PBE+D3(BJ) predicts that Au1 I1 P1 Sb1 (Pmc2₁, No. 26) (at 2 GPa) has a lattice constant a of 4.093 Å, a lattice constant b of 5.063 Å, a lattice constant c of 9.123 Å, a density of 8.372 g/cm³, a mean distance to the nearest neighbour of 2.641 Å and a shortest distance from Au to its first shell of neighbours of 2.482 Å.
DFT (PBEsol) gives Hf1 Se4 Zr1 (I4̄m2, No. 119) (-3% uniaxial strain along [001]) a lattice constant a of 5.280 Å, a lattice constant c of 10.60 Å, a density of 6.586 g/cm³, a mean distance to the nearest neighbour of 2.628 Å, a shortest distance from Zr to its first shell of neighbours of 2.640 Å and a longest distance from Zr to its first shell of neighbours of 2.645 Å.
DFT (PBE) gives HfTiGe2Si2 (F222) (-1.6% biaxial strain in the (010) plane) a lattice constant a of 4.966 Å, a lattice constant b of 8.692 Å, a lattice constant c of 8.769 Å, a density of 7.507 g/cm³, a mean distance to the nearest neighbour of 2.611 Å and a shortest distance from Ti to its first shell of neighbours of 2.627 Å.
DFT (r2SCAN) predicts that MgSiO₃ (magnesium metasilicate) (Cm, No. 8) (at 2.5 GPa) has a lattice constant a of 11.99 Å, a lattice constant b of 2.796 Å, a lattice constant c of 5.951 Å, a density of 3.465 g/cm³, a mean distance to the nearest neighbour of 1.733 Å and a shortest distance from Si to its first shell of neighbours of 1.608 Å. Experimentally, MgSiO3 (enstatite, Pbca) at ambient pressure has a density of 3.21 g/cm³ (theoretical density).